Relaxed structures from a DFT study of a free-standing (100) film of 6 cation layers cut from cubic (Fm-3m) ZrO2; with 2 H2O taken up on each face per 26 Å² cell

They can include metastable forms, forms that only their symmetry keeps from distorting, and reference structures, such as a clean host or a free molecule. Many lattices were held, and may come from another functional. Learned potentials proposed many of the starting structures, and made any amorphous part.

A film (8 H, 28 O and 12 Zr atoms), relaxed in r2SCAN+rVV10:
48
Lattice="5.0797 0 0 0 5.0797 0 0 0 30.9" pbc="T T F"
H 1.247 1.198 7.007
H 3.787 1.341 7.007
H 0.142 2.788 7.733
H 2.682 4.83 7.732
O 1.613 0.91 7.847
O 4.153 1.628 7.847
O 0.855 3.439 7.954
O 3.395 4.179 7.953
Zr 2.498 2.575 9.078
Zr 5.038 5.043 9.078
O 3.64 1.101 10.289
O 1.1 1.436 10.288
O 3.925 3.63 10.346
O 1.385 3.987 10.347
Zr 2.549 0.003 11.628
Zr 0.009 2.534 11.627
O 1.305 1.058 12.897
O 3.846 1.479 12.898
O 1.229 3.594 12.92
O 3.769 4.022 12.92
Zr 2.546 2.54 14.172
Zr 0.006 5.077 14.172
O 3.81 1.053 15.442
O 1.27 1.484 15.442
O 3.81 3.592 15.458
O 1.27 4.024 15.458
Zr 2.546 0 16.727
Zr 0.006 2.537 16.727
O 1.229 1.054 17.98
O 3.769 1.482 17.98
O 1.306 3.597 18.003
O 3.846 4.019 18.002
Zr 2.55 2.543 19.273
Zr 0.01 5.074 19.273
O 3.926 1.09 20.554
O 1.386 1.447 20.553
O 3.641 3.641 20.611
O 1.102 3.976 20.612
Zr 2.5 0.035 21.821
Zr 5.04 2.503 21.822
O 0.857 0.899 22.947
O 3.396 1.639 22.947
O 1.615 3.45 23.053
O 4.155 4.168 23.052
H 0.144 0.248 23.167
H 2.684 2.29 23.167
H 1.248 3.737 23.893
H 3.789 3.881 23.893

A film (8 H, 28 O and 12 Zr atoms), relaxed in r2SCAN+rVV10:
48
Lattice="5.0797 0 0 0 5.0797 0 0 0 30.9" pbc="T T F"
H 1.341 1.243 7.011
H 1.201 3.783 7.011
H 4.832 2.347 7.736
H 2.791 4.886 7.735
O 1.63 0.875 7.849
O 0.912 3.415 7.85
O 4.181 1.634 7.957
O 3.441 4.173 7.957
Zr 2.577 2.53 9.082
Zr 5.045 5.07 9.082
O 1.105 1.388 10.292
O 3.99 3.643 10.35
O 1.438 3.928 10.292
O 3.633 1.103 10.351
Zr 0.005 2.478 11.631
Zr 2.538 5.017 11.632
O 1.481 1.177 12.904
O 4.026 1.258 12.925
O 1.061 3.717 12.903
O 3.597 3.797 12.923
Zr 2.544 2.477 14.178
Zr 0.001 5.019 14.178
O 1.486 3.755 15.448
O 1.055 1.214 15.454
O 3.594 1.206 15.462
O 4.027 3.746 15.456
Zr 5.079 2.479 16.734
Zr 2.539 5.012 16.734
O 1.486 1.236 18.007
O 4.026 1.18 18.01
O 3.594 3.713 17.994
O 1.055 3.782 17.991
Zr 2.546 2.47 19.281
Zr 0.007 5.023 19.281
O 1.057 1.097 20.614
O 3.597 1.32 20.616
O 1.445 3.628 20.56
O 3.985 3.869 20.562
Zr 5.048 2.514 21.831
Zr 2.508 4.983 21.831
O 3.392 3.394 22.957
O 0.851 4.105 22.955
O 4.183 0.868 23.067
O 1.643 1.551 23.065
H 2.682 2.743 23.186
H 0.141 4.755 23.186
H 3.787 1.167 23.889
H 1.247 1.253 23.888
